Simulation summary

Calculations on Nb2CO (space group R-3m) with PBEsol yield a cell volume per atom of 11.2 Å³/atom.

Calculations on AlGaSb$_2$ (space group P-4m2) with SevenNet-0 (machine-learned potential) yield a cell volume per atom of 30.2 Å³/atom.

Calculations on TiCl$_4$ (space group P2/c) with PBE+D3(BJ) yield an a of 6.093 Å, a cell parameter along the b axis of 7.183 Å, a c-axis lattice parameter of 5.910 Å, a calculated density of 2.561 g cm⁻³, an avg. NN distance r$_{NN}$ of 2.258 Å and an angle β between the conventional lattice vectors a and c of 108.0 deg. Experimentally, TiCl4 (P21/c) has a density of 2.06 g/cm³ (solid state).

Calculations on a sheet of Bi2Se3 with PBE+D4 yield a computed minimum direct band gap of 1.321 eV.

With PBE+D3(BJ), we obtain for a two-dimensional crystal of GaInS$_2$ (two monolayers stacked with a 180° twist, sulfur above indium) an a of 3.729 Å, an avg. NN distance r$_{NN}$ of 2.445 Å, a thickness between the outermost atoms of 12.89 Å and an interlayer separation d (center to center) of 7.949 Å.

With PBE+D3(BJ), we obtain for a two-dimensional crystal of Zn$_2$PBr an E$_{form}$ of -0.35 eV per atom.

With PBE, we obtain for AgNaCl$_2$ (space group P4/mmm) (1:1 superlattice) an electron effective mass of 0.31 m_0.

Calculations on a two-dimensional crystal of Bi$_2$SeTe$_2$ (parallel bilayer, Te-on-Se stacking) with r2SCAN yield an IP of 5.21 eV.